Computed values

r²SCAN+rVV10 predicts that LiTl₂IrCl₆ (space group P3̄m1) has an energy offset between the first and second valence bands of 0.00 eV.
r²SCAN+rVV10 gives C5H9ClN6O2 (space group P21) an energy offset between the first and second valence bands of 0.00 eV.
DFT-r2SCAN predicts that BaBe2(PO4)2 (space group P-3m1) has an energy offset between the first and second valence bands of 0.06 eV.
DFT-r2SCAN predicts that BaTa$_6$O$_{16}$ (space group Amm2) has an energy offset between the first and second valence bands of 0.12 eV.
r²SCAN+rVV10 gives RaSr$_2$S$_3$ (space group P$\bar{3}$m1) an energy offset between the first and second valence bands of 0.00 eV.
r²SCAN+rVV10 predicts that CsLa2AgSe4 (space group Cmcm) has an energy offset between the first and second valence bands of 0.00 eV.
DFT-r2SCAN gives Rb$_2$HgO$_2$ (space group I4/mmm) an energy offset between the first and second valence bands of 0.00 eV.
r²SCAN+rVV10 predicts that C$_6$H$_3$ONCl$_4$ (space group P$\bar{1}$) has an energy offset between the first and second valence bands of 0.41 eV.
r²SCAN+rVV10 predicts that RbTl₂HoCl₆ (space group R3) has an energy offset between the first and second valence bands of 0.19 eV.
DFT-r2SCAN predicts that Tl$_3$InF$_6$ (space group Fm$\bar{3}$m) has an energy offset between the first and second valence bands of 2.14 eV.
r²SCAN+rVV10 gives TlCaSeBr (space group R3m) an energy offset between the first and second valence bands of 0.49 eV.
DFT-r2SCAN gives PbGe(BO$_3$)$_2$ (space group R$\bar{3}$) an energy offset between the first and second valence bands of 0.70 eV.
r²SCAN+rVV10 predicts that AlBr$_2$Cl (space group Amm2) has an energy offset between the first and second valence bands of 0.56 eV.
DFT-r2SCAN predicts that antifluorite Be$_2$C has an energy offset between the first and second valence bands of 0.00 eV.
DFT-r2SCAN gives BiNbO$_4$ (space group Pnna) an energy offset between the first and second valence bands of 0.00 eV.
r²SCAN+rVV10 gives K$_3$NaIn$_2$Br$_6$ (space group C2/m) an energy offset between the first and second valence bands of 0.00 eV.